Computed values

With r2SCAN ΔSCF, we obtain for the nearest metal to an H on metal at an O vacancy holding one H (charge -1; with two electrons trapped on metals) in amorphous In-Zn-O with In:Zn = 1:2 (remark: not checked against measurements; a learned potential made the glass; most sites may ionize in a larger cell; some sites include a lasting rearrangement of the glass; most sites are probably less stable than at charge +1) a Zn 2p binding energy shift scatter (1σ, 23 sites where the selected atom is Zn) of 0.19 eV.